Simulation summary

[r2SCAN+rVV10] 3-atom copper nucleus on the clean monoclinic WO3(001) surface, energetically best arrangement flat on the substrate: minimum Cu-Cu interatomic distance in the cluster = 2.29 angstrom, shortest distance to a surface O atom = 1.85 angstrom, cluster net charge from Bader analysis = 1.06 e, Hirshfeld net spin population N↑ − N↓ of the cluster = 0.0 μ_B, adhesion energy relative to the free cluster frozen in its supported geometry (positive = bound) = 5.46 eV